Si: the Si(001) surface with 1 Cl, 1 P, 1 Si and 2 H added, structure f168bb was studied in PBEsol, where its energy from the start equals -2.98 eV.